DFT results

When Sr2Ag8ZnHg (space group No. 187) is calculated with PBEsol, the N(E) within ~0.4 eV of E_F is 0.377 states/eV per atom, the Hill shear modulus is 28.30 GPa, the E_Hill is 75.40 GPa, the elastic stiffness coefficient c11 is 106.9 GPa, the elastic stiffness coefficient c12 is 48.54 GPa and the elastic stiffness coefficient c13 is 59.72 GPa.
We ran r2SCAN on Pd (space group Fm-3m) and found that its N(E) within ~0.4 eV of E_F is 1.749 states/eV per atom, its free-carrier plasma energy averaged over all directions is 7.305 eV and its orientationally averaged ρλ figure of merit is 4.471 10⁻¹⁶ Ω m². In experiments on it, the plasma energy is 5.67 eV (from infrared Drude fit, optical).
When Co4Al3Ge (space group Pmmm) is calculated with PBEsol, the N(E) within ~0.4 eV of E_F is 0.532 states/eV per atom, the spin polarisation in the vicinity of the Fermi level is 24.81 %, the Hill shear modulus is 90.91 GPa, the E_Hill is 235.9 GPa, the maximum atom-resolved spin moment is 0.439 Bohr magnetons and the ν (Hill average) is 0.298.
We ran HISS on SrMnSnSb (space group No. 63) and found that its N(E) within ~0.4 eV of E_F is 0.259 states/eV per atom, its spin polarisation in the vicinity of the Fermi level is 1.59 % and its maximum atom-resolved spin moment is 4.633 Bohr magnetons.
We ran r2SCAN on Ir2AuZn3 (space group No. 123) and found that its N(E) within ~0.4 eV of E_F is 0.331 states/eV per atom.
We ran PBEsol on RuCoGa2 (space group No. 12) (remark: doubtful: two programs disagree under PBEsol) and found that its N(E) within ~0.4 eV of E_F is 0.705 states/eV per atom.
When PdGa (space group No. 221) is calculated with r2SCAN+rVV10, the N(E) within ~0.4 eV of E_F is 0.333 states/eV per atom.
When Ti8PbGe3 (space group No. 44) is calculated with TM, the N(E) within ~0.4 eV of E_F is 0.825 states/eV per atom.
When SrSb3 (space group No. 12) is calculated with rev-vdW-DF2, the N(E) within ~0.4 eV of E_F is 0.225 states/eV per atom.
When CaMgAu2 (space group No. 123) is calculated with HSE03, the N(E) within ~0.4 eV of E_F is 0.349 states/eV per atom.
When HfScTi2P2 (space group No. 99) is calculated with r2SCAN, the N(E) within ~0.4 eV of E_F is 0.550 states/eV per atom, the largest normal-mode wavenumber at the simulation cell's Brillouin-zone center is 389.0 cm^-1 and the mixing enthalpy with respect to P4/nmm ScTiP and P4/nmm HfTiP is -3.645 meV/atom.
When Pd6AgAu3Sb2 (space group Cm) is calculated with WC, the N(E) within ~0.4 eV of E_F is 0.431 states/eV per atom.
When Sc4Ag4AlGa3 (space group No. 44) is calculated with r2SCAN+rVV10, the N(E) within ~0.4 eV of E_F is 0.603 states/eV per atom.
When Cd7Se2Te5 (space group No. 12) is calculated with PBEsol, the N(E) within ~0.4 eV of E_F is 0.319 states/eV per atom, the Hill shear modulus is 24.75 GPa, the E_Hill is 64.88 GPa, the ν (Hill average) is 0.311, the longitudinal sound speed in the polycrystalline material is 3.510 km s⁻¹ and the v_t (polycrystal) is 1.840 km s⁻¹.
We ran vdW-DF-cx on Ni3AuIn8 (space group No. 221) and found that its N(E) within ~0.4 eV of E_F is 0.445 states/eV per atom.
We ran PBEsol on Ti3RuRh2 (space group No. 123) and found that its N(E) within ~0.4 eV of E_F is 1.091 states/eV per atom and its largest normal-mode wavenumber at the simulation cell's Brillouin-zone center is 273.9 cm^-1.